{"compound": "free-standing single layer of 1T-ZrSe2 with one adsorbed fluorine atom", "method": "r²SCAN+rVV10", "remark": "a shallow level, mostly set by the cell's size; depends on the cell's size; such values missed their lab check", "(0/-) thermodynamic transition level above the valence band edge [eV]": 0.16, "(0/-) thermodynamic transition level below the conduction band edge [eV]": 0.69, "absolute (0/-1) transition level (vacuum level = 0) [eV]": -5.83}
{"compound": "AlH3(NMe3) adsorbed on bare Cu(111)", "system": "coverage 1.14 per nm², reacted: split into AlC3H11N (on Cu) and H (on Cu), 1 Al-H bond opened", "method": "vdW-DF2", "remark": "the same calculation in r2SCAN+rVV10 missed its lab check; other products may be lower", "adsorption energy of the reacted state relative to the gas-phase molecule (negative if exothermic) [eV]": -0.47}
{"compound": "I_Ta in TaSi2(10-12) (Si-terminated, site depth 0.8 Å)", "system": "I displaced from the lattice site after relaxation", "method": "RPBE on rescaled rev-vdW-DF2 geometries", "remark": "the same calculation in rev-vdW-DF2 missed its lab check on pure metals; a host atom moved far off its site; reference state: metastable, as a structure with a displaced host atom lies lower", "energy of the impurity at this site relative to the same kind of site 4.2 Å deep (negative means more stable here) [eV]": -5.91}
{"compound": "(110) surface of niobium carrying 4.9 Cl per nm² on the terrace", "system": "etch step *NbOCl + *Cl → NbOCl2(g) (the Nb is an adatom, and takes Cl from the terrace), 1.23 nm² supercell", "method": "rev-vdW-DF2//r²SCAN+rVV10", "remark": "not checked against measurements; the saddle may be that of another motion", "E_a [eV]": 0.63, "backward barrier from the adsorbed product state [eV]": 0.21}
{"compound": "fourth intermediate in the aqueous cleavage of the Si-N bond of Si(NH2)2(OH)-NHSiH3 (a cluster model of silicon nitride) by acetic acid", "system": "3 further explicit waters, etchant at 1 mol/L, associative path; at this point: adduct", "method": "B3LYP-D4/C-PCM", "internuclear distance of the scissile Si–N bond to the leaving group [Å]": 1.773}
{"compound": "the gas-phase dissociation WO2H(OiPr)⁻ → WO2(OiPr)⁻ + H", "method": "ωB97M-V//ωB97X-D3(BJ)", "remark": "not checked against measurements", "ΔE_diss(0 K) [eV]": 2.62}
{"compound": "elementary step *SiO → *O + *Si on Mo(111)", "method": "optB88-vdW//rev-vdW-DF2", "remark": "the same calculation in rev-vdW-DF2 missed its lab check", "reaction barrier measured from the adsorbed reactant [eV]": 0.46, "transition-state level on the energy profile, with the gas-phase reactant as zero [eV]": -3.50}
{"compound": "phosphorus-doped oxide (PSG) with 1 P per 8 Si (Si32P4O74 cell)", "system": "reaction Si-O + HCl → Si-Cl + H-O of one molecule with one Si-O bond, one scissile bond of 1.63 Å selected for a low-lying transition state, with 4 O around the target Si and 2 Si around the leaving O, whose other bond is at 137° to it", "method": "PBE0-D3(BJ) on r²SCAN+rVV10 geometries", "remark": "the glass is a bond-switching model", "calculated HOMO–LUMO gap at Γ of the initial molecule-free cell [eV]": 7.79, "calculated band gap E_g of the simulation cell (Γ point, pre-reactive complex) [eV]": 7.80, "calculated Γ-point electronic gap of the cell in the reaction's final state [eV]": 7.62}
{"compound": "ionizing electron–InCl3(PH3) collision producing InCl3 + PH3⁺ + 2e in the gas phase", "method": "B2GP-PLYP-D3(BJ)//ωB97X-D3(BJ)", "remark": "not checked against measurements", "thermochemical threshold E_th(0 K) [eV]": 10.48}
{"compound": "S substituting for Sc at the coincidence interface of Al3Sc(111) with Si-terminated 3C-SiC(111)", "system": "1.16 nm² of interface per solute atom, surface cell ratio 4:13, relative rotation 13.9°, residual SiC strain 4.1% / 4.1%", "method": "DFT-PBEsol", "remark": "the same calculation in r2SCAN missed its lab check; an idealized interface, with no sites tried inside the SiC; the conductor would break within itself first", "change in ideal work of separation per segregant atom, Rice-Wang thermodynamic model, segregant on the Al3Sc fracture surface (negative if embrittling) [eV]": 0.51}
{"compound": "gaseous TeHF", "system": "name: fluorohydridotellurium", "method": "B2GP-PLYP-D3(BJ)//ωB97X-D3(BJ)", "remark": "not checked against measurements", "ionisation energy (vertical) [eV]": 9.14, "adiabatic ionization energy [eV]": 9.10, "EA (vertical) [eV]": 0.50, "anion vertical electron detachment energy (VEDE) [eV]": 1.97}
{"compound": "polar orthorhombic (Pca21) ZrO2 with N on 3.12% of the anion sites and F on 3.12% of the anion sites", "system": "fully relaxed Zr32O60N2F2 supercell, single-domain, x_1 along the long axis and x_3 along P, with P referenced to fluorite", "method": "DFT (LDA)", "remark": "not checked against measurements", "C44 [GPa]": 84, "C55 [GPa]": 91, "C66 [GPa]": 125}
{"compound": "CHCNH2* → CCNH2* + H* on Ni/Si-terminated NiSi(111)", "method": "RPBE//rev-vdW-DF2", "remark": "not checked against measurements", "ΔE_rxn (species adsorbed separately) [eV]": 0.52}
{"compound": "gas-phase ion-pair formation e⁻ + Rh(CNMe) → Rh⁺ + CNMe⁻ (as loosely held pieces) + e⁻", "system": "CNMe: methyl isocyanide", "method": "PBE0-D3(BJ)//ωB97X-D3(BJ)", "remark": "not checked against measurements; an atom's spin-orbit lowering may be too small", "thermochemical threshold E_th(0 K) [eV]": 9.98}
{"compound": "transition state in the aqueous oxidation of the Ge-H bond of GeH(GeH3)2-H (a cluster model of germanium) by HO2⁻", "system": "3 further explicit waters, etchant at 1 mol/L, one-step oxidation; at this point: Ge-O forms, H-O forms, Ge-H breaks and O-O breaks", "method": "ωB97M-V/SMD//B3LYP-D4", "remark": "probably too high, as this functional overestimates saddles with a long O-O bond", "Ge–H(leaving group) Wiberg bond index": 0.61, "IAO atomic charge at the Ge centre [e]": 0.17, "IAO charge q(H) of the leaving atom [e]": 0.07, "WBI of the forming Ge–O bond": 0.16}
{"compound": "amorphous SiO2 with 4.1 OH per 100 Å² of surface", "system": "1,2,4-triazole adsorbed, surface cell area 1.45 nm²", "method": "ωB97M-V//r²SCAN+rVV10", "remark": "not checked against measurements; one patch of a glass that a learned potential made; the slab has a lower form", "molecular adsorption energy (negative if bound) [eV]": -1.26}
{"compound": "gas-phase reaction WF5(NH2) → WF5 + NH2", "method": "CCSD(T)//PBE0-D3(BJ)", "remark": "not checked against measurements", "bond dissociation enthalpy, ΔH_298 [kJ/mol]": 333.9}
{"compound": "gaseous VOCl2⁻", "system": "triplet, anion of: dichlorooxovanadium", "method": "r²SCAN-D4//ωB97X-D3(BJ)", "remark": "the singlet is spin-contaminated, so the true gap is probably about twice this", "relative electronic energy of the singlet (triplet = 0) [eV]": 0.21}
{"compound": "monoclinic HfO2", "space_group": "P2_1/c", "system": "tantalum in an interstitial position, net magnetization 1 μB (q = +2), 0 μB (q = +1)", "method": "HISS", "remark": "this method missed its lab check", "(2+/+) thermodynamic transition level above the valence band edge [eV]": 4.89, "(2+/+) thermodynamic transition level below the conduction band edge [eV]": 1.69}
{"compound": "isolated TiO2(100) slab of 5 cation planes built from the α-PbO2-like Pbcn phase", "system": "bare slab, Miller indices for a 4.5 × 5.5 × 4.9 Å cell", "method": "r²SCAN on r²SCAN+rVV10 geometries", "remark": "not checked against measurements", "E_surf (mean of both faces) [J/m2]": 1.5, "unsigned vacuum potential jump ΔV_vac between opposite faces [eV]": 0.00}
{"compound": "cubic AlSb", "space_group": "F-43m", "system": "1/6[11-2](111) slip, glide-set plane", "method": "DFT-r2SCAN", "remark": "not checked against measurements", "unstable stacking-fault energy, relaxed only along the normal [mJ/m²]": 1130, "u_max/u_slip on the γ-line, with relaxation only perpendicular to the slip plane": 0.5, "peak restoring shear stress from the GSFE curve, normal-only relaxation [GPa]": 14.79, "generalised stacking fault energy at complete slip, with relaxation restricted to the normal direction [mJ/m²]": 31.0}
{"compound": "polar orthorhombic (Pca21) Hf0.5Zr0.5O2 with Sb on 12.5% of the cation sites and compensating vacancies on 3.12% of the O sites", "system": "stress-free, one quasi-random Hf14Zr14Sb4O62 cell, single domain, axis 1 the long one and 3 along the polarization as counted from fluorite", "method": "r²SCAN+rVV10", "remark": "not checked against measurements; functionals disagree widely", "film piezoelectric modulus d33,f under substrate clamping, along c [pm/V]": -7.41}
{"compound": "gaseous TiO(OH)", "system": "name: hydroxooxotitanium", "method": "B2GP-PLYP-D3(BJ)//ωB97X-D3(BJ)", "remark": "not checked against measurements; a ground state's spin is unsure; not a one-electron transition, so may not be a spectrum's first strong band", "anion vertical electron detachment energy (VEDE) [eV]": 1.10}
{"compound": "Si0.5Ge0.5(100), with OH on each dimer's Si and H on its Ge, on alternate sides of the row", "system": "reaction OH* + aniline → NHPh* + H2O, surface cell area 1.22 nm²", "method": "optB88-vdW//r²SCAN+rVV10", "remark": "r2SCAN+rVV10 missed its lab check on barriers; one random arrangement of the alloy", "E_a from the adsorbed state [eV]": 1.48, "transition-state level, with the zero of energy at the separated reactants [eV]": 0.62}